- Cd2BeSSe2 in I-4m2: DFT-PBE (remark: doubtful) static permittivity 10.5
- WMo₂ReSe₈ in P6̄m2, No. 187, +1% biaxial strain parallel to (0001): PBE+D3(BJ) strain normal to the (0001) plane -0.513 %
- Re₂MoO₉ in P4/mmm, No. 123, -2% uniaxial deformation along [110]: DFT-PBE volume 13.6 Å³/atom
- KLaFeTaO6 in F-43m: DFT-PBE (remark: doubtful) energy of formation -2.43 eV/atom